| compound | case | theory | remark | result |
|---|---|---|---|---|
| clean (110) surface of tungsten | reaction [C5H13O2Si]* + Hf(OtBu)4 → OtBu* + [C5H13O2Si]Hf(OtBu)3* (Hf(OtBu)4 = tetrakis(tert-butoxo)hafnium) at a full inhibitor layer of trimethoxy(propyl)silane (bound by Si(nPr)(OMe)3 → SiC5H13O2* + CH2O* + ½ H2; 2.0 per nm²), supercell area 1.48 nm², p_gas = 10 Pa | transition-state theory on optB88-vdW//r2SCAN+rVV10 | not checked against measurements; from a constrained structure, not a true saddle; with estimated vibrations | log10[k(250 °C)/s⁻¹] for the adsorbed precursor state reacting -39.0 |
| (10-10)-cut slab of B4 (wurtzite, P63mc) ZnO with 5 cationic layers and vacuum on both sides | bare surfaces | r2SCAN+rVV10 | not checked against measurements | cation layer 1–2 spacing (surface layer = 1, avg. of both sides) 2.702 Å; cation layer 2–3 spacing (surface layer = 1, avg. of both sides) 2.780 Å |
| 3R-InSe | interstitial titanium, dopant-favourable growth limit, μ_Ti − μ_Ti(elemental) = -1.48 eV | r2SCAN+rVV10 with HSE06 band edges | a lower state may be missing; not checked against measurements | defect formation energy ΔH_D,q (q = +2, E_F = E_V) 0.43 eV; defect formation energy ΔH_D,q (q = +1, E_F = E_V) 1.51 eV; midgap formation energy 1.59 eV |
| α-cristobalite SiO2(101) with 4.9 single silanols per nm² | reaction O-H* + SiH2(NEt2)2 → O-SiH(NEt2)2* + H2 (first ligand exchange), 1.63 nm² cell | rev-vdW-DF2//r2SCAN+rVV10 | not checked against measurements | ΔE_ads of the pre-reaction complex (negative when bound) -0.96 eV; reaction energy from separated reactants to separated products -1.77 eV; reaction energy from separated reactants to separated products at the most favorable site found -1.83 eV; reaction energy from isolated reactants to adsorbed products (before desorption) -1.72 eV; E_des of the gas-phase product -0.06 eV |